Simulation summary

We ran r²SCAN+rVV10 on rev-vdW-DF2 geometries on an ordered monolayer of the thiol C6HF5S (R-SH → RS* + ½ H2, R = pentafluorophenyl) on clean Cu(111) (coverage 3.04 molecules nm⁻², 1 per surface cell) (remark: this kind of calculation missed its lab check; without the metal adatoms that real thiolates bind; such changes were mostly too negative) and found that its change in work function on coating is 0.19 eV.